First-principles data

Within r2SCAN+rVV10, anatase TiO2 with 2 In for Ti and 1 Mo for Ti in 16 formula units (lowest arrangement found, stress-free, space group C2) (remark: not checked against measurements) is found to have an oxygen character of the valence-band-edge states of 0.96 and a fraction of Ti character at the bottom of the conduction band of 0.98.